Calculated properties

According to r²SCAN+rVV10, an Ag monomer on V(110) (remark: this method missed its lab check on barriers; the slab's magnetism may be an artefact) has a hopping barrier along the easiest diffusion direction of 0.179 eV.
According to GGA-PBEsol, random substitution of silicon by fluorine in titanium monosilicide (Pnma) (6.2 defects per 100 lattice sites, i.e. 12% of the Si sublattice) (remark: many defects may have changed form on relaxing) has a density of 4.29 g/cm^3 and a relative volume difference from the pristine crystal with the same number of sites (uncertain by 0.5 percentage points or more) of -0.3 %.
According to optB88-vdW//rev-vdW-DF2, the bond scission of adsorbed CH$_2$C(O)CHC(O)O that gives CH$_2$C(O)CHCO* and O* on rhodium (100) (remark: the same calculation in rev-vdW-DF2 missed its lab check) has an energy barrier for the surface reaction from the adsorbed initial state of 1.19 eV.
At the r²SCAN level, $\mathrm{Cl_{i}}$ in vanadium aluminium carbide (P6$_3$/mmc) (energetically preferred site, Cl with 3 Al and 2 V neighbors, referenced to Cl$_2$ gas) (remark: not checked against measurements) shows an energy of solution ΔE$_{sol}$ (ZPE not included) of 3.23 eV and a solution energy E$_{sol}$ including zero-point energy of 3.27 eV.
According to r²SCAN+rVV10//rev-vdW-DF2, atomic Al adsorbed on Al/Rh-terminated RhAl(110) precovered with 5.9 P per nm² (simulation cell of 1.01 nm² in the surface plane) (remark: the same calculation in rev-vdW-DF2 missed its lab check on clean surfaces; the surface itself rearranges) has a formation energy relative to Al(s) of -0.81 eV and a coverage-induced change in adsorption energy from the clean surface (positive if weaker) of -0.26 eV.
According to r²SCAN on HSE06 geometries, the $\mathrm{Na_{Zn}}$–$\mathrm{Ag_{Zn}}$ center in B4 zinc monoxide (charge 0, spin 1, about Cs symmetry, nucleus: Na with 4 O at 2.17 to 2.24 Å, part of the defect, 3.2 Å from the atom with the most spin) has an e²qQ/h for ²³Na of 1.50 MHz and a spin-up minus spin-down electron count in the atom's Voronoi cell of 0.001 electrons.
At the HSE level, $\mathrm{K_{i}}$ in 1T-hafnium(IV) sulfide (P$\bar{3}$m1) shows a nearest-neighbour K–S distance, charge state +1 of 2.76 Å.
According to r²SCAN, an O atom (bonded to 2 Ga and 1 Zn; 3.54 Å from the defect) at an O vacancy (charge +2; the missing O was bonded to 2 In and 2 Zn; nearest metals Zn at 2.1 Å, In at 2.2 Å, In at 2.3 Å, Zn at 2.5 Å and Ga at 2.7 Å) in InGaZnO$_4$ (amorphous, quench rate = 3 K/ps) (remark: not checked against measurements; a learned potential made the glass; includes a lasting rearrangement of the glass; without the cell's charged background, about 0.2 eV higher per unit of positive charge; with the core hole its sign may differ) has an initial-state oxygen 1s core-electron binding energy minus its mean value in the film without defects of 0.30 eV and an initial-state contribution to the O 1s binding energy shift, referenced to the same atom with no defect present of 0.21 eV.